First-principles data

- bare NiSi(010), in the setting Pnma, whose b is the shortest axis, I atom (bonded to Si, and to Ni of the surface) of intact adsorbed SiI4, coverage 0.89 per nm²: r²SCAN ΔSCF on r²SCAN+rVV10 geometries (remark: not checked against measurements; the thin slab distorts; the surface is metastable, as it has a lower form; partly dissociated, with a bond stretched by over 18%; at best metastable, as a reacted form is lower) BE(I 3d5/2) + Φ(adsorbate-free surface) − BE(I 3d5/2, I bonded to Si in SiI$_{4}$ gas) -2.20 eV, I 3d5/2 BE shift, initial-state part (adsorbate-free surface WF added, reference: I bonded to Si in gas-phase SiI$_{4}$) 0.33 eV, I 3d5/2 BE shift due to final-state effects, referenced to I bound to Si in SiI$_{4}$ vapor (WF of the adsorbate-free surface added to the BE) -2.53 eV
- clean Rh(111) surface, I atom (bonded to 3 Rh of the surface) of reacted HI (split into I (on Rh) and H (on Rh)), adsorption density 1.01 nm⁻²: r²SCAN ΔSCF on r²SCAN+rVV10 geometries (remark: not checked against measurements; other products may be lower) BE(I 3d5/2) + Φ(adsorbate-free surface) − BE(I 3d5/2, I bonded to H in HI gas) -2.71 eV, I 3d5/2 BE shift, initial-state part (adsorbate-free surface WF added, reference: I bonded to H in gas-phase HI) 1.34 eV, I 3d5/2 BE shift due to final-state effects, referenced to I bound to H in HI vapor (WF of the adsorbate-free surface added to the BE) -4.05 eV
- OH-terminated amorphous HfO$_{2}$ (6.7 OH nm⁻²), I atom (bonded to Si, and to Hf of the surface; accepting an H bond from O) of intact adsorbed SiI4, adsorption density 0.84 nm⁻²: HSE06 ΔSCF on r²SCAN+rVV10 geometries (remark: not checked against measurements; one small patch, and a learned potential made the glass; at best metastable, as a reacted form is lower) I 3d5/2 BE shift (reference: I attached to Si in SiI$_{4}$ vapor) -3.18 eV
- hydroxylated w-ZnO(0001) with a bridging OH coverage of 5.6 nm⁻², I atom (in I3Sn; bonded to Sn) of the adsorbed product of the step O-H* + SnI4 → O-SnI3* + HI, adsorption density 0.92 nm⁻²: r²SCAN ΔSCF on r²SCAN+rVV10 geometries (remark: not checked against measurements; the slab has an unscreened polarization field; the product may have lower forms; less sure, as electrons probably drifted into a level that the hole pulls down) I 3d5/2 BE shift (reference: I attached to Sn in SnI$_{4}$ vapor) -3.01 eV, final-state effect on the I 3d5/2 core-electron binding energy shift from I bonded to Sn in gaseous SnI$_{4}$ -1.29 eV
- (NH$_{2}$ + H)/Si(100)-(2×1) (one pair per dimer, all NH$_{2}$ on one side of the row), I atom (no bond to the surface; accepting 2 H bonds from N) of reacted SiH2I2 (split into H2ISi (on N) and I (with no bond to the surface)), adsorption density 0.85 nm⁻²: r²SCAN ΔSCF on r²SCAN+rVV10 geometries (remark: not checked against measurements; other products may be lower) I 3d5/2 BE shift (reference: I attached to Si in SiH$_{2}$I$_{2}$ vapor) -4.28 eV, initial-state contribution to the I 3d5/2 core-level shift relative to I bonded to Si in gas-phase SiH$_{2}$I$_{2}$ -2.40 eV, final-state effect on the I 3d5/2 core-electron binding energy shift from I bonded to Si in gaseous SiH$_{2}$I$_{2}$ -1.88 eV
- hydroxylated m-ZrO$_{2}$(-111) at a bridging OH coverage of 4.5 nm⁻², I atom (bonded to Si, and to Zr of the surface; accepting 2 H bonds from O) of intact adsorbed SiH2I2, adsorption density 0.75 nm⁻²: r²SCAN ΔSCF on r²SCAN+rVV10 geometries (remark: not checked against measurements; at best metastable, as a reacted form is lower; a bond of the surface opens) I 3d5/2 BE shift (reference: I attached to Si in SiH$_{2}$I$_{2}$ vapor) -3.04 eV, initial-state contribution to the I 3d5/2 core-level shift relative to I bonded to Si in gas-phase SiH$_{2}$I$_{2}$ -1.52 eV, final-state effect on the I 3d5/2 core-electron binding energy shift from I bonded to Si in gaseous SiH$_{2}$I$_{2}$ -1.52 eV
- bare In$_{0.5}$Ga$_{0.5}$As(110) surface, I atom (in H2ISi; bonded to Si) of reacted SiH2I2 (split into H2ISi (on As) and I (on In)), adsorption density 0.69 nm⁻²: r²SCAN ΔSCF on r²SCAN+rVV10 geometries (remark: not checked against measurements; the alloy is an ordered stand-in; other products may be lower) I 3d5/2 BE shift (reference: I attached to Si in SiH$_{2}$I$_{2}$ vapor) -1.33 eV, initial-state contribution to the I 3d5/2 core-level shift relative to I bonded to Si in gas-phase SiH$_{2}$I$_{2}$ 0.61 eV, final-state effect on the I 3d5/2 core-electron binding energy shift from I bonded to Si in gaseous SiH$_{2}$I$_{2}$ -1.94 eV
- bare Cu2O(111), I atom (in H2ISi; bonded to Si, and to Cu of the surface) of reacted SiH2I2 (split into H2ISi (on Cu and O) and I (on Cu)), coverage 0.81 per nm²: r²SCAN ΔSCF on r²SCAN+rVV10 geometries (remark: not checked against measurements; another termination may be more stable; the surface is metastable, as it has a lower form; includes a rearrangement of the slab; other products may be lower) I 3d5/2 BE shift (reference: I attached to Si in SiH$_{2}$I$_{2}$ vapor) -0.85 eV, initial-state contribution to the I 3d5/2 core-level shift relative to I bonded to Si in gas-phase SiH$_{2}$I$_{2}$ 1.04 eV, final-state effect on the I 3d5/2 core-electron binding energy shift from I bonded to Si in gaseous SiH$_{2}$I$_{2}$ -1.89 eV